{"compound": "adsorbate-free rutile-type TiO2(110)", "system": "top Ti atom (originally bonded to 5 O) carrying 2 OiPr (the surface has 2 H on its O atoms), simulation cell with a 1.15 nm² cross-section parallel to the surface", "method": "r2SCAN+rVV10", "remark": "a state may be metastable; sensitive to the slab's thickness", "Bader charge of the Ti atom [e]": 2.29, "net Bader charge of all ligands [e]": -1.16, "outward displacement Δz of the titanium atom [angstrom]": 1.23, "shortest Ti–surface bond length [angstrom]": 1.84, "remaining back-bond count of the Ti atom to the surface": 3}